{"compound": "ordered SnMnS1.5Te0.5", "space_group": "Pm", "method": "DFT-r2SCAN", "average distance from the Sn site to its 3 nearest neighbors [Å]": 2.743}
{"compound": "GdSnO", "space_group": "C2/m", "method": "DFT-PBEsol", "average distance from the Sn site to its 3 nearest neighbors [Å]": 2.785}